DFT results

r²SCAN+rVV10 predicts that Ge2WSe7 [P2] has a density of 5.57 g/cm³, an energy above competing phases of 33 meV/atom and a cohesive energy of 3.87 eV/atom.
DFT-r2SCAN predicts that MgHfAl [Cmcm] has a density of 6.41 g/cm³, an energy above competing phases of 159 meV/atom, a cohesive energy of 4.05 eV/atom and a states at Fermi level of 0.56 per eV per atom.
DFT-r2SCAN predicts that ScHf3N5 [Cm] (no spin) has a density of 9.36 g/cm³ and a cohesive energy of 7.16 eV/atom.
DFT-r2SCAN predicts that scandium borate [P2$_1$] has a density of 3.71 g/cm³, an energy above competing phases of 135 meV/atom and a cohesive energy of 6.89 eV/atom. As measured, ScBO3 (calcite type, R-3c) has a density of 3.45 g/cm³.
r²SCAN+U predicts that GaTi$_3$O$_6$ [P1] has a density of 4.20 g/cm³ and an energy above competing phases of 55 meV/atom.
LAK gives RbK2P [No. 225] a density of 2.60 g/cm³ and an energy above competing phases of 18 meV/atom.
r²SCAN+rVV10 gives magnesium telluride [I$\bar{4}$3m] a density of 3.01 g/cm³, an energy above competing phases of 158 meV/atom and a cohesive energy of 3.03 eV/atom. As measured, MgTe (phase not stated) has a cohesive energy of 2.86 eV per atom (heats of formation). As measured, MgTe (wurtzite, P63mc) has a density of 3.85 g/cm³.
DFT-r2SCAN predicts that NiPd$_2$Cu [Fm$\bar{3}$m] has a density of 10.62 g/cm³, an energy above competing phases of 45 meV/atom, a cohesive energy of 4.21 eV/atom and a states at Fermi level of 0.91 per eV per atom.
DFT-r2SCAN gives CuMgAuO$_2$ [Pmm2] a density of 9.04 g/cm³, an energy above competing phases of 48 meV/atom, a cohesive energy of 4.39 eV/atom and a states at Fermi level of 0.09 per eV per atom.
r²SCAN+rVV10 predicts that ZrRuF$_8$ [Cmmm] has a density of 4.54 g/cm³, an energy above competing phases of 80 meV/atom and a cohesive energy of 4.91 eV/atom.
r²SCAN+rVV10 gives Zn$_3$O$_2$Se [Cc] a density of 5.84 g/cm³, an energy above competing phases of 105 meV/atom and a cohesive energy of 3.52 eV/atom.
DFT-r2SCAN gives chromium germanium carbide [R$\bar{3}$m] a density of 6.48 g/cm³, an energy above competing phases of 27 meV/atom, a cohesive energy of 4.63 eV/atom and a states at Fermi level of 0.57 per eV per atom. Experimentally, Cr2GeC (P63/mmc) has a density of 6.88 g/cm³.
DFT-r2SCAN predicts that TiMo3B8 [P-6m2] has a density of 6.44 g/cm³, an energy above competing phases of 29 meV/atom, a cohesive energy of 6.51 eV/atom and a states at Fermi level of 0.27 per eV per atom.
r²SCAN+U predicts that trirutile-type nickel antimonate has a density of 6.58 g/cm³ and an energy above competing phases of -163 meV/atom.
DFT-r2SCAN gives IrAl2 [Fm-3m] a density of 8.16 g/cm³, an energy above competing phases of 103 meV/atom, a cohesive energy of 5.55 eV/atom and a states at Fermi level of 0.39 per eV per atom.
DFT-r2SCAN predicts that Mn$_4$AlSnGe [P4/nmm] has a density of 6.62 g/cm³, an energy above competing phases of 61 meV/atom, a cohesive energy of 3.50 eV/atom and a states at Fermi level of 0.35 per eV per atom.
DFT-r2SCAN predicts that InGaTiO$_5$ [Pnma] has a density of 5.93 g/cm³ and a cohesive energy of 5.43 eV/atom.
DFT-r2SCAN gives Sr$_2$CuNiCoFeN$_4$ [Pccm] a density of 6.05 g/cm³, an energy above competing phases of 124 meV/atom, a cohesive energy of 4.39 eV/atom and a states at Fermi level of 0.11 per eV per atom.
r²SCAN+rVV10 gives YIF$_8$ [P1] a density of 3.19 g/cm³, an energy above competing phases of 153 meV/atom and a cohesive energy of 3.99 eV/atom.
DFT-r2SCAN gives Ca2CuSnGeAs [P63mc] a density of 4.90 g/cm³, an energy above competing phases of 19 meV/atom, a cohesive energy of 3.75 eV/atom and a states at Fermi level of 0.01 per eV per atom.
DFT-r2SCAN gives HgMnS2 [I-42d] a density of 5.64 g/cm³, an energy above competing phases of 19 meV/atom and a cohesive energy of 3.06 eV/atom.
r²SCAN+rVV10 gives InSbO$_3$ [C2/c] a density of 6.61 g/cm³, an energy above competing phases of 33 meV/atom and a cohesive energy of 4.45 eV/atom.
DFT-r2SCAN gives SrZr(BO$_3$)$_2$ [R$\bar{3}$] a density of 4.02 g/cm³, an energy above competing phases of -3 meV/atom and a cohesive energy of 6.86 eV/atom.
r²SCAN+U gives Lu$_2$NiO$_4$ [Pnma] a density of 9.55 g/cm³ and an energy above competing phases of 173 meV/atom.
DFT-r2SCAN gives PdHf$_2$O$_6$ [Pca2$_1$] a density of 9.26 g/cm³, an energy above competing phases of 48 meV/atom and a cohesive energy of 6.40 eV/atom.
DFT-r2SCAN predicts that SrCr$_3$Ga$_5$ [P3m1] has a density of 5.93 g/cm³, an energy above competing phases of 26 meV/atom, a cohesive energy of 3.21 eV/atom and a states at Fermi level of 0.35 per eV per atom.
DFT-r2SCAN gives SrPtSe$_2$ [C2/m] a density of 6.91 g/cm³, an energy above competing phases of 69 meV/atom and a cohesive energy of 4.45 eV/atom.
r²SCAN+rVV10 gives Ti$_2$V$_3$P$_5$ [P$\bar{6}$m2] a density of 4.57 g/cm³, an energy above competing phases of 23 meV/atom, a cohesive energy of 5.31 eV/atom and a states at Fermi level of 0.35 per eV per atom.
r²SCAN+rVV10 predicts that LiYTeS [R3m] has a density of 4.41 g/cm³, an energy above competing phases of 41 meV/atom and a cohesive energy of 4.68 eV/atom.
DFT-r2SCAN gives Ba$_2$PtSiO$_6$ [P2$_1$] a density of 5.62 g/cm³, an energy above competing phases of 121 meV/atom and a cohesive energy of 5.52 eV/atom.
r²SCAN+rVV10 gives Pt(NO$_2$)$_2$(NO$_3$)$_6$ [P$\bar{3}$] (non-spin-polarized) a density of 2.74 g/cm³ and a cohesive energy of 3.71 eV/atom.
DFT-r2SCAN predicts that Sr$_3$Al$_5$P [Pmmn] has a density of 3.06 g/cm³, an energy above competing phases of 38 meV/atom, a cohesive energy of 3.48 eV/atom and a states at Fermi level of 0.25 per eV per atom.